Simulation summary

HfTiS4 [Pc], (010) surface, 12.4 Å film; MACE-MPA-0 (machine-learned potential); surface formation energy: 0.87 J/m^2